Calculated properties

Cu2Cs2F7 (C2/m, no. 12)
functional: r2SCAN
electron band mass: 31.00 m_e

AlKTe2 (I4/mcm, no. 140)
functional: r²SCAN+rVV10
electron band mass: 0.36 m_e

Cm3NbO7 (Cmcm)
functional: r2SCAN
electron band mass: 1.80 m_e

C10H20O2 (P21)
functional: r²SCAN+rVV10
electron band mass: 3.70 m_e

Pb2BaF6 (C2/m, no. 12)
functional: r2SCAN
electron band mass: 1.10 m_e

CdAg2SiO4 (I-4, no. 82)
functional: r2SCAN
electron band mass: 0.35 m_e

Li2Cu2NpSe4 (C2/m)
functional: r2SCAN
electron band mass: 6.60 m_e

Ag3VSeS3 (R3m)
functional: r²SCAN+rVV10
electron band mass: 5.80 m_e